Crystal & Symmetry & System & Method & Result \\
\hline
6H-CdI2 & P-3m1, trigonal & free carriers (electrons) & HSE06 + spin-orbit coupling & Seebeck coefficient at 900 K (doping 1e+18 per cm³) -656 μV/K; Seebeck coefficient at 900 K (doping 1e+19 per cm³) -458 μV/K; Seebeck coefficient at 900 K (doping 1e+20 per cm³) -264 μV/K; Seebeck coefficient at 900 K (doping 1e+21 per cm³) -101 μV/K \\
NH4BePO4 & Pna21 & - & DFT (r2SCAN) & highest polar longitudinal frequency 3437 cm-1 \\
D022 VAl3 & - & at 600 K & DFT (r2SCAN) & median free path (heat carriers) 16 nm; median speed (heat carriers) 4.0 km/s; median lifetime (heat carriers) 4.2 ps \\
PbZr3O4F6 & Fm-3m & - & DFT (r2SCAN) & electron Frohlich coupling 4.26; electron polaron binding 248 meV; hole Frohlich coupling 3.17; hole polaron binding 181 meV; hole polaron mass 1.7 m_e; mean longitudinal polar phonon 55 meV \\
monoclinic YAl3N4 & Cm, monoclinic & holes & HSE06 + spin-orbit coupling & highest power factor over relaxation time (300 K) 11 ×10¹⁰ W/(m K² s); highest power factor over relaxation time (600 K) 19 ×10¹⁰ W/(m K² s); highest power factor over relaxation time (900 K) 26 ×10¹⁰ W/(m K² s) \\
orthorhombic TmCuS2 & Pnma, orthorhombic & at 300 K & DFT (r2SCAN) & lattice thermal conductivity within one 100 nm grain (a) 1.2 W/(m K); lattice thermal conductivity within one 100 nm grain (b) 1.9 W/(m K); lattice thermal conductivity within one 100 nm grain (c) 1.3 W/(m K) \\
K6Na3AlSb4 & P63/mmc & - & r²SCAN+rVV10 & rms displacement at 298 K (K, c) 0.165 Å; rms displacement at 298 K (K, perpendicular to c) 0.158 Å; rms displacement at 298 K (Na, c) 0.155 Å; rms displacement at 298 K (Na, perpendicular to c) 0.173 Å; rms displacement at 298 K (Al, c) 0.120 Å; rms displacement at 298 K (Al, perpendicular to c) 0.122 Å \\
trigonal RbK2Br3 & P-3m1, trigonal & - & r²SCAN+rVV10 & isochoric specific heat at 298 K 0.365 J/(g K) \\